Computed values

Compound & System & Theory & Nb z-coordinate relative to the top atoms of the clean slab (positive towards vacuum) [Å] & Nb off-centering distance [Å] & Shortest d(Nb–Ni) [Å] & Shortest d(Nb–Si) [Å] & AIM atomic charge q_Nb [e] & Maximum atomic displacement d$_{max}$ in the host [Å] \\
\hline
substitutional Nb at the Si site 4.9 Å below the Ni/Si-terminated NiSi(111) surface & axis convention b < a < c & rev-vdW-DF2 & -4.59 & 0.43 & 2.45 & 2.75 & 1.16 & 0.54 \\